Crystal & Space group & Case & Method & Remark & Result \\
\hline
ferroelectric o-phase (Pca21) Hf0.5Zr0.5O2 (001) layer between two grounded O-terminated IrO2 (100) contacts & - & 8 cation planes thick, ordered alloy, rutile IrO2 strained to fit the film, abrupt single-domain model, polarization counted from cubic fluorite, with 1/2 N added for each outermost cation at its top interface, at the bottom electrode & PBEsol with a finer k-mesh on r2SCAN+rVV10 geometries & the same calculation in r2SCAN+rVV10 missed its lab check; an electrode reconstructed; includes any change in the interface's bonding & ΔφBn on switching P from pointing toward the electrode to pointing away from it 1.79 eV \\
isolated system of one neutral rhenium atom and one neutral iridium atom & - & head-on approach along the lowest potential curve found, at the stated c.m. energy & scalar-relativistic PBE0 & not checked against measurements; lacks spin-orbit coupling, which matters here & minimum internuclear distance at a collision energy of 1 eV 1.776 Å; minimum internuclear distance at a collision energy of 3 eV 1.717 Å; minimum internuclear distance at a collision energy of 10 eV 1.597 Å; minimum internuclear distance at a collision energy of 30 eV 1.432 Å; minimum internuclear distance at a collision energy of 100 eV 1.211 Å \\
m-ZrO2 & - & vanadium on the zirconium site, global-minimum configuration found for each charge state & HSE06 hybrid DFT & not checked against measurements & E(1+/0) - E_VBM 1.79 eV; pressure derivative of the (+1/0) level position above the valence-band maximum -8 meV/GPa; d(EC − ET)/dp, +1/0 level 5 meV/GPa \\
the sublimation Ga2(C11H23NO3)2(Me)2(s) → Ga2(C11H23NO3)2(Me)2(g) (C11H23NO3 has SMILES COCCN(CC(C)(C)[O-])CC(C)(C)[O-]) & - & molecular crystal, space group P-1, 1 formula unit per primitive cell, hypothetical packing copied from the Al analogue & rev-vdW-DF2 & this method missed its lab check on differences between like compounds & zero-point contribution to ΔH_sub -7.9 kJ mol⁻¹ \\
dissociation of adsorbed SiH2Cl2 into adsorbed SiHCl2 and H on W-covered, Si-terminated tetragonal WSi2(112) (18.5 W nm⁻²) & - & 1.24 nm² of surface per periodic cell & harmonic transition-state theory on rev-vdW-DF2 & this method missed its lab check on clean surfaces' barriers; the surface itself rearranges; an adsorbed state may be short-lived; it may split as it lands; the layer is metastable; only an estimate, as no saddle converged; may be too fast, as any rise to the separated fragments isn't counted; a reactant or product has no intact minimum; further bonds break past the saddle & base-10 logarithm of the forward reaction rate constant in s⁻¹ at 200 °C 13.0; base-10 logarithm of the forward reaction rate constant in s⁻¹ at 300 °C 13.0; base-10 logarithm of the forward reaction rate constant in s⁻¹ at 400 °C 13.1 \\
Si–N bond cleavage in the silicon nitride cluster model Si(NH2)2(OH)-N(SiH3)2 by two HF molecules in aqueous solution & - & 3 more waters included explicitly, 1 mol dm⁻³ etchant with its components already associated, proceeds associatively & LC-ωPBE-D3(BJ)/SMD//B3LYP-D4 & this method missed its lab check & Gibbs free energy of the reactant complex relative to the separated reactants at 25 °C -6.1 kJ mol⁻¹; Gibbs energy of activation for TS1 measured from the separated reactants (Si-F formation and H transfer, 25 °C) 14.8 kJ mol⁻¹; ΔG(INT1, adduct) at 25 °C relative to separated reactants -30.3 kJ mol⁻¹; G(TS2, 2 H transfers) − G(separated reactants) at 25 °C -20.7 kJ mol⁻¹; ΔG of the second intermediate vs. separated reactants (adduct, 25 °C) -74.0 kJ mol⁻¹; free energy of the Si–F bond-forming transition state TS3 relative to the isolated reactants at 25 °C -47.8 kJ mol⁻¹ \\
rutile SnO2 & P42/mnm & defect pair of antimony on the tin site and indium on the tin site, charge state +1, total spin 1/2, point group approx. Cs & HSE06 hybrid DFT & - & net unpaired spin on all indium atoms combined 0.00 electrons; net unpaired spin on all oxygen atoms combined 1.02 electrons; net unpaired spin on all antimony atoms combined 0.00 electrons; net unpaired spin on all tin atoms combined -0.02 electrons \\
CH3CH2CHCH2* → CH3CHCHCH2* + H* on Ir(100) & - & - & rev-vdW-DF2 & this method missed its lab check & ETS − EIS, with the adsorbed reactant as initial state 0.29 eV; transition-state energy referenced to the vapour-phase reactant -1.49 eV \\
monoclinic ScAl7N8 & Cm & iridium on the scandium site, alloy with ordered site occupancies & r2SCAN with HSE06 band edges & a charge may not be stable; the carriers may be the host's own & highest stable defect charge state 3 e \\
N_O + H near the interface of amorphous Al2O3 on amorphous InGaZnO4 & - & at a depth of 6.6 Å in amorphous InGaZnO4 from interface 2 & r2SCAN meta-GGA & one site in one model; a metastable level in HSE06; the glass itself may hold the carrier; the passivant doesn't stay bonded at the defect; includes a wider rearrangement of the stack; the same calculation in HSE06 missed its lab check & ε(+1/0) − E_VBM, a-InGaZnO4 0.18 eV \\
H/Ge(110) & - & reaction CH3(g) + H* → CH4(g) (abstraction by a radical) at a surface Ge atom, cell cross-section 1.36 nm² parallel to the surface & HSE06-D3(BJ)//r2SCAN+rVV10 & not checked against measurements & binding energy before reaction (negative if bound) -0.14 eV; reaction energy ΔE, separated reactants → separated products -1.60 eV; reaction energy from separated reactants to adsorbed products, before desorption -1.73 eV; desorption energy of the volatile product 0.13 eV \\
extra O atom at an interstitial site near the amorphous HfO2/amorphous InGaZn4O7 interface & - & at a depth of 2.4 Å in amorphous HfO2 from interface 1, bonded to 3 Hf + 1 O for q = +2 and to 4 Hf for q = -2 & TASK & one site in one model; one charge is only metastable; the glass itself may hold the carrier; the defect moves or rebonds away from this site; its depth differs with its charge; the same calculation in HSE06 missed its lab check & ε(+1/0) − E_VBM, a-InGaZn4O7 -0.75 eV \\
V_O + 2 H near the a-Al2O3/a-SiO2 interface & - & at a depth of 1.7 Å in amorphous SiO2 from interface 1 & r2SCAN meta-GGA & one site in one model; not checked against measurements & binding energy of 2 H relative to free atoms (positive = bound), in charge state +2 before and after 6.02 eV; binding energy of 2 H relative to free atoms (positive = bound), in charge state +1 before and after 3.61 eV; binding energy of 2 H relative to free atoms (positive = bound), in charge state 0 before and after 4.04 eV; EB (positive = exothermic binding) from 2 atomic H, midgap EF in a-Al2O3 5.24 eV; E_bind(2 H) referenced to free atoms, positive for binding, at EF = EC of a-Al2O3 4.04 eV \\
4H-SiC & P63mc & defect pair of sulfur on the carbon site and oxygen on the carbon site, 4H polytype, charge +1, spin 1/2, on the hexagonal site of C and the hexagonal site of C, about C1 symmetry, nucleus: Si with 1 O at 1.77 Å and 3 C at 1.84 to 1.88 Å, 3.22 Å from the atom with the most spin & HSE06 hybrid DFT & probably depends on the cell's size; sensitive to the k-mesh & net spin within the atom's Voronoi cell 0.013 electrons; s-orbital spin population in the atom's PAW sphere 0.006 electrons; p contribution to the site's PAW-sphere spin magnetisation 0.004 electrons \\
ferroelectric orthorhombic HfO2 & - & defect pair of magnesium on the hafnium site and carbon on the oxygen site, charge +1, spin 1/2, on the O site with 3 Hf at a mean 2.10 Å, about C1 symmetry, nucleus: Hf with 7 O at 2.10 to 2.29 Å, 2.99 Å from the atom with the most spin & HSE06 hybrid DFT & the electron may be partly the host's own; the isotropic part lacks core polarization & Hf-177 isotropic HFCC 36.9 MHz; axial part (A∥ − A_iso)/2 of the ¹⁷⁷Hf hyperfine tensor 1.94 MHz \\
the gas-phase dissociation Nb(O)HEt2⁺ (rearranged) → Nb(O)HEt + C2H5⁺ & - & - & ωB97M-V//ωB97X-D3(BJ) & not checked against measurements & reaction energy for dissociation at 0 K 3.74 eV \\
amorphous indium gallium oxide with an atomic In:Ga ratio of 1:1 & - & O atom (bonded to 3 In and 1 Ga; 3.54 Å from the defect) at an O vacancy (charge +2; the missing O was bonded to 1 In and 2 Ga; nearest metals Ga at 1.8 Å, Ga at 2.3 Å, In at 2.5 Å, In at 3.1 Å and In at 3.4 Å) & LAK on r2SCAN geometries & such values missed their lab check; a learned potential made the glass & C_Q(¹⁷O) 2.65 MHz \\
a-InGaZnO4 (6.9 OH/nm²) & - & band of the symmetric C-H stretch of CH3 bonded to Si (2 modes per cell) at the reacting site before the step O-H* + O-SiMe2(NMe2)* → (O)2SiMe2* + HNMe2 (earlier: SiMe2(NMe2)2 binds at O-H and loses NMe2 as HNMe2), cell covering 1.2 square nanometres & r2SCAN+rVV10 & one small patch, and a learned potential made the glass & ⟨d⟩ of the stretching bonds 1.095 Å; bond-projected interatomic force constant in Cartesian coordinates 29.9 eV/Å² \\
antipolar orthorhombic (Pbca) ZrO2 with La on 6.25% of the cation sites and H on 3.12% of the anion sites & - & stress-free, one quasi-random Zr30La2O62H2 cell & DFT-LDA & not checked against measurements & minimum pseudocubic lattice parameter 5.018 Å; intermediate edge length of the pseudocubic cell 5.067 Å; long-axis lattice parameter of the pseudocubic cell 5.230 Å \\
α-quartz GeO2 & P3121 & defect pair of an interstitial hydrogen atom and a germanium vacancy, charge 0, spin 1/2, about C1 symmetry, nucleus: Ge with 4 O at 1.73 to 1.78 Å, 1.78 Å from the atom with the most spin & PBEsol on HSE06 geometries & the isotropic part lacks core polarization & isotropic component of the germanium-73 hyperfine tensor 23.9 MHz; anisotropic ⁷³Ge hyperfine coupling constant b (A∥ = a + 2b) 0.29 MHz \\
tetragonal Al3Zr & I4/mmm & free-standing wire, 0.48 nm across and running along [110],, D0₂₃ structure, repeat unit Al4Zr2 (6 atoms), 300 K, transport along the nanowire axis & PBEsol on rescaled r2SCAN geometries & not checked against measurements & ballistic conductance 1.68 G₀; area-normalized ballistic conductance 0.716 ×10¹⁵ S/m²; area-normalized ballistic conductance relative to bulk 1.65; CRTA conductivity divided by the bulk value at identical τ 0.758; majority-spin fraction of the ballistic conductance 31 % \\
amorphous indium zinc oxide with an atomic In:Zn ratio of 2:1 & - & O atom (of a hydroxyl; neighbours Zn at 2.02 Å (which has 4 O), Zn at 2.09 Å (4 O), In at 2.33 Å (6 O); H at 0.967 Å; 0.97 Å from the defect) at interstitial H (charge +1; as a hydroxyl; nearest metals Zn at 2.4 Å, Zn at 2.5 Å, Zn at 2.5 Å, In at 2.8 Å and Zn at 2.9 Å), broadened by 1 eV, energy scale aligned to the experimental peak of ZnO & r2SCAN with half a core hole & such values missed their lab check; a learned potential made the glass & oxygen K-edge photoabsorption onset (defined by σ reaching 0.25 Mb) 533.54 eV; center of mass of the O K-edge XAS spectrum between 528 and 548 eV 539.79 eV; photon energy hν of the single maximum in the O K-edge photoabsorption cross-section 539.2 eV \\
near-interface Si dangling bond with three N back-bonds at Si3N4/GaN(1-100) & - & 4.5 Å into the amorphous Si3N4 from interface 1, total charge 0, reaction: Si• + H2 → Si-H + H & HSE06 hybrid DFT & one path at one site in one model; the released atom ends up bonded, not free; not checked against measurements & relative energy of the initial state (zero: separated neutral dangling bond and H2 gas molecule) 0.57 eV; ΔETS vs. DB⁰ + H2(g) 1.07 eV \\
hexagonal WC & P-6m2 & free-standing wire, 0.43 nm across and running along [0001],, W2C2 per period, 4 atoms in total & r2SCAN meta-GGA & partly reconstructed from the ideal cut; a lower magnetic state may have been missed; magnetic here, unlike the bulk, perhaps spuriously; another spin state competes & density of states at the Fermi level 0.338 states/(eV atom) \\